Computed values

According to TM, W2VSnSe8 in P3m1 has a magnetic moment of 0.10 μB per atom.

At the DFT (PBEsol) level, Ba2CaNb3O9 in P-3m1 shows a volume of 13.2 Å³ per atom.

At the mBEEF level, C₁₆H₁₂Te₂ in P2₁/c shows a hole mass (harmonic mean over directions) of 2.933 m_e.

According to DFT (PBEsol), PtPd₂NiGe₄ in Pm ([001] axis strained uniaxially by +4.5%) has a volume of 15.5 Å³ per atom.